Computed values

Within PET-OMat-S (machine-learned potential), CoGePtSi [No. 4] is found to have a lowest optical phonon at the zone centre (negative if imaginary) of 68.64 cm⁻¹. Within PBE, a (10-10) film of NbN (about 8 Å thick, with Mo for the outermost Nb) is found to have a density of states within about 0.2 eV of the Fermi level of 0.512 states/eV per atom, a spin polarisation near the Fermi level of 36.65 % and a largest spin moment on one atom of 0.852 μB.